Simulation summary

Q: What does r2SCAN+rVV10 give for CsRbHfCl4Br2 (I-4m2, no. 119)?
A: The formation energy is -2.29 eV atom⁻¹.

Task: estimate the PBEsol+D3 result for SeOF2 (P21/m) (at 1 GPa) (remark: doubtful: it relaxed to a cell whose proportions differ from the given one's by over 8%).
Answer: lowest zone-centre optic mode frequency (negative when imaginary) 82.35 cm-1

Task: estimate the BLYP result for ordered Sn0.5Ge0.5MoO4 (Imm2, no. 44) (remark: not the ground state; doubtful: it includes the strain energy of another functional's geometry).
Answer: enthalpy of mixing ΔH_mix from the I41md end members SnMoO4 and GeMoO4 8.174 meV per atom

Task: estimate the PBEsol result for NaZr2BiTe2 (R-3m, no. 166) (at 3 gigapascals).
Answer: lowest zone-centre optic mode frequency (negative when imaginary) 78.54 cm-1